Crystal  Space group  Case  Functional  Remark  Result
clean CoSi$_2$(111) with the surface stacking sequence Si/Co/Si  -  surface Si atom (bonded to 4 Co and 2 Si, and to C of the adsorbate; 1.4 Å below the adsorbate-free surface's top heavy atom) beside reacted CF2 (split into CF (on Co and Si) and F (on Si)), adsorption density 0.91 nm⁻²  r2SCAN on r2SCAN+rVV10 geometries  other products may be lower  net Bader charge of the silicon atom in the ground state 0.95 e; Bader charge of Si with the core hole (hole charge included) -0.16 e
bare (010) surface of NiSi (space group Pnma, b < a and b < c)  -  surface Si atom (bonded to 4 Ni and Si, and to B of the adsorbate; 0.1 Å above the adsorbate-free surface's top heavy atom) beside reacted BF3 (split into BF2 (on Si) and F (on Si)), adsorption density 0.89 nm⁻²  r2SCAN on r2SCAN+rVV10 geometries  the thin slab distorts; the surface is metastable, as it has a lower form; other products may be lower  net Bader charge of the silicon atom in the ground state 0.73 e; Bader charge of Si with the core hole (hole charge included) -0.49 e
p(2×2) asymmetric-dimer reconstruction of clean Si(100)  -  surface Si atom (bonded to 3 Si, and to N of the adsorbate; 0.4 Å below the adsorbate-free surface's top heavy atom) beside intact adsorbed Co(CO)3(NO), adsorption density 0.85 nm⁻²  r2SCAN on r2SCAN+rVV10 geometries  -  net Bader charge of the silicon atom in the ground state 0.81 e; Bader charge of Si with the core hole (hole charge included) -0.25 e
amorphous InGaZnO$_4$ with 6.9 OH groups/nm²  -  Si atom (in a molecule with no bond to the surface; bonded to N and 3 C) of intact adsorbed SiMe3(NMe2), adsorption density 0.86 nm⁻²  r2SCAN on r2SCAN+rVV10 geometries  one small patch, and a learned potential made the glass; the surface is metastable, as it has a lower form  net Bader charge of the silicon atom in the ground state 2.85 e; Bader charge of Si with the core hole (hole charge included) 2.10 e; adsorbate Bader electron gain in the core-hole state (overstates charge transfer) 0.09
quartz (silica)  #154  defect pair of a Cu interstitial and N incorporated on the O sublattice, charge 0, atom: Si with 3 O at 1.63 to 1.64 Å and 1 N at 1.66 Å, 1.7 Å from the defect  r2SCAN meta-GGA  -  net Bader charge on Si in the ground state 3.22 e; change in Si Bader charge relative to the perfect crystal -0.04 e
clean Cu(111) surface  -  Si atom (bonded to 3 H, and to 3 Cu of the surface) of intact adsorbed Si2H6, adsorption density 1.14 nm⁻²  r2SCAN on r2SCAN+rVV10 geometries  partly dissociated, with a bond stretched by over 18%; at best metastable, as a reacted form is lower  net Bader charge of the silicon atom in the ground state 1.74 e; Bader charge of Si with the core hole (hole charge included) 0.64 e; adsorbate Bader electron gain in the core-hole state (overstates charge transfer) 1.07
4H-SiC  P63mc  P on C's site next to a vacancy of C, 4H polytype, charge -1, on the C site with 4 Si at 1.88 to 1.90 Å, atom: Si with 2 C at 2.23 to 2.29 Å, 1 P at 2.28 Å and 3 Si at 2.30 to 2.46 Å, 2.3 Å from the defect  r2SCAN meta-GGA  -  net Bader charge on Si in the ground state 1.50 e; change in Si Bader charge relative to the perfect crystal -1.24 e
beta-silicon nitride  -  defect pair of a vacant N site and Mg incorporated on the Si sublattice, charge +1, on the N site with 3 Si at 1.73 Å, atom: Si with 3 N at 1.66 Å, 2.5 Å from the defect  r2SCAN meta-GGA  -  net Bader charge on Si in the ground state 2.94 e; change in Si Bader charge relative to the perfect crystal -0.14 e